PBE predicts that CaHCl (P4/nmm) has a density of 2.338 g/cm³, a mean distance to the nearest neighbour of 2.495 Å, a lattice constant a of 3.739 Å and a mean distance from the Ca site to its 4 nearest neighbours of 2.297 Å. Experimentally, CaHCl (P4/nmm) has a density of 2.45 g/cm³ (PbClF type, 298 K) and a = 3.851, c = 6.861 Å (PbFCl type).

PBE+D3(BJ) gives NbZrGe2O8 (Pmm2) a density of 5.905 g/cm³, a mean distance to the nearest neighbour of 1.949 Å, a lattice constant a of 3.422 Å, a lattice constant b of 3.526 Å, a lattice constant c of 10.66 Å and a mean distance from the Nb site to its 4 nearest neighbours of 1.944 Å.